Computed values

Task: estimate the r2SCAN result for CsNaSiF6 in P312.
Answer: nearest-neighbour Si–F distance 1.70 Å, nearest-neighbour Na–F distance 2.29 Å and nearest-neighbour Cs–F distance 2.99 Å

Task: estimate the r2SCAN result for Na₂Mn₂TiS₆ in No. 12.
Answer: nearest-neighbour Mn–S distance 2.36 Å, nearest-neighbour Ti–S distance 2.40 Å and nearest-neighbour Na–S distance 2.80 Å